Calculated properties

Task: estimate the HSE06 result for the (0 0 1) face of Ca₄Sn₂N in I4₁/amd, tetragonal (21.5 Å thick film).
Answer: workfunction 3.8 eV

Task: estimate the MACE-MPA-0 (machine-learned potential) result for TiNi5Cu2 in I4/mmm.
Answer: heat of formation -0.2 eV/atom

Task: estimate the optPBE-vdW result for a Pb_Ti center (14-fold site) in Ti₂Ni in Fd3̄m, cubic (1 out of 16).
Answer: energy of substitution 0.3 eV

Q: What does r²SCAN+rVV10 give for Cd₃HgGe₂Te₈ in C2, monoclinic (remark: doubtful: it includes the strain energy of another functional's geometry)?
A: The heat of formation is -0.2 eV/atom.

Q: What does HSE06 give for Zr6VTe2 in P-62m?
A: The electronic density of states near the Fermi level (within about 0.4 eV) is 0.592 states/eV per atom.

Q: What does r2SCAN give for a N_S center in Y₆CuSe₃S₂ in C2/m, monoclinic (1 out of 8)?
A: The lattice parameter a is 6.908 Å, the length of lattice vector b is 11.96 Å, the lattice parameter c is 6.991 Å, the mean distance between the dopant and its 6 nearest neighbours is 2.554 Å and the volumetric strain based on volume per atom is -1.412 %.

Task: estimate the r2SCAN result for an In_Ge center in melilite-type Ba₂MgGe₂O₇ (1 out of 4).
Answer: M_tot per cell 1 Bohr magnetons and largest single-site spin moment (m_max) 0.305 Bohr magnetons

Q: What does HSE06 give for the (0 0 1) face of TaPt₃Ni in C2/c, monoclinic (8.9 Å thick film)?
A: The workfunction is 5.1 eV.

Task: estimate the PET-MAD-S 1.6 (machine-learned potential) result for the (112̄0) face of Nb₄ZnSnC₂ in P6̄m2, hexagonal (7.9 Å thick film).
Answer: surface formation energy 2.3 J/m²

Q: What does PBEsol give for the (1 1 0) face of NbW in Amm2, orthorhombic (8.3 Å thick film)?
A: The calculated energy gap is 0.0 eV.

Task: estimate the PBEsol result for LaO₃ in Cmcm, orthorhombic.
Answer: Θ_D (elastic) 344.6 K

Q: What does r²SCAN+SOC give for Ga₃NAsSb in Imm2, orthorhombic?
A: The electronic density of states near the Fermi level (within about 0.2 eV) is 0.175 states/eV per atom.

Q: What does v2-sregTM give for Zr₂CuS₄ in I4₁/amd, tetragonal?
A: The electronic density of states near the Fermi level (within about 0.4 eV) is 0.392 states/eV per atom.

Q: What does PBEsol give for a Si_Ga center (7-fold site) in Ba₄Ga₂O in P2₁/m, monoclinic (1 out of 8)?
A: The energy of substitution is -0.1 eV.

Q: What does PET-OMat-S (machine-learned potential) give for TaTi3P4 in C2?
A: The heat of formation is -1.0 eV/atom.

Task: estimate the MGGAC result for a Ge_In center in TiAl3-type Pd₃In in I4/mmm, tetragonal (1 out of 8).
Answer: electronic density of states near the Fermi level (within about 0.4 eV) 0.429 states/eV per atom